According to PBEsol ΔSCF on r²SCAN+rVV10 geometries, a Si atom (in C4H13N2Si; bonded to H and 2 N, and to O of the surface) of the adsorbed product of the step O-H* + SiH(NMe2)3 → O-SiH(NMe2)2* + HNMe2 on hydroxylated m-ZrO2(-111) at a bridging OH coverage of 4.5 nm⁻² (adsorbed at a surface density of 0.75 × 10¹⁴ per cm²) (remark: its lab check passed, but had no case like this; the product may have lower forms) has a Si 2p3/2 core ionization energy (relative to the vacuum level of the surface with no adsorbate, calibrated using one experimental peak) of 105.92 eV.
According to PBEsol ΔSCF on r²SCAN+rVV10 geometries, a surface Si atom (bonded to 3 N, and to O of the adsorbate; 0.3 Å below the adsorbate-free surface's top heavy atom; Si-N 1.70 to 1.78 Å, Si-adsorbate O 1.71 Å) beside intact adsorbed hexafluoroacetylacetone (enol) on beta-Si3N4 (0001) (clean surface) (adsorbed at a surface density of 0.67 × 10¹⁴ per cm²) (remark: its lab check passed, but had no case like this; the surface is metastable, as it has a lower form; at best metastable, as a reacted form is lower) has a Si 2p3/2 core ionization energy (relative to the vacuum level of the surface with no adsorbate, calibrated using one experimental peak) of 107.82 eV and a binding energy offset of the silicon 2p3/2 photoemission peak from the substrate's own peak of 1.09 eV.